Calculated properties

* one-layer AgSbP2S6 sheet adopting the CuInP2S6 structure, with no polar displacement, on its own relaxed lattice: DFT (LDA) (remark: not checked against measurements) energy relative to the polar form 13.43 meV per 10-atom cell